DFT results

Calculations on the transition state of the gas-phase abstraction Pt(CH3)2(cod) + H → Pt(CH2)(CH3)(cod) + H2 (doublet path; cod: 1,5-cyclooctadiene) with ωB97X-D3(BJ) yield a magnitude of the imaginary wavenumber of 1440 cm-1, a sum of Hirshfeld charges on the atoms of the first reactant of 0.06 e and a spin density summed over the first reactant's atoms of 0.57.
Calculations on the gas-phase reaction Mo(NEt2)4 → MoH(NEt2)3 + EtN=CHMe with PBE0-D3(BJ) (remark: not checked against measurements; a ground state's spin is unsure) yield a ΔrH(298 K) of 151.3 kJ mol⁻¹ and a reaction entropy ΔS_r (298 K, 1 bar) of 238 J/(mol K).
With scalar-relativistic MP2, we obtain for an isolated neutral Mn–Pt atom pair (collision treated classically, repulsive wall only, lowest state found, as a function of relative translational energy) (remark: not checked against measurements; less sure, as one determinant describes the pair poorly; far from CCSD(T), as second order isn't enough) a diffusion cross-section Q⁽¹⁾ at E = 100 eV of 4.14 Å².
With r²SCAN-D4//ωB97X-D3(BJ), we obtain for the dissociation of gaseous Fe(PF3) into Fe and PF3 (remark: not checked against measurements; a ground state's spin is unsure) a dissociation energy at 0 K of 0.79 eV.